H2 La1 O4 Yb1 [Pm, #6] (-2.4% isotropic strain within the (100) plane) was studied in DFT (r2SCAN) (remark: 4f levels left out), where its median energy of optical transitions equals 10.42 eV, its strain-induced change in total energy equals 8.511 meV/atom and its direction-averaged in-plane stress σip (positive for tension) equals -4.742 GPa.
the lanthanum bismuth indium oxide LaBiIn2O6 [Pmn2_1, #31] (-0.5% isotropic strain within the (010) plane) was studied in DFT (PBEsol), where its median energy of optical transitions equals 6.370 eV, its strain-induced change in total energy equals 0.529 meV/atom and its direction-averaged in-plane stress σip (positive for tension) equals -1.007 GPa.